crystal; space group; functional; remark; formation energy from the elements [eV per atom]
B₄LiNa₇O₁₀; P1; r²SCAN; doubtful: it includes the strain energy of another functional's geometry; -2.3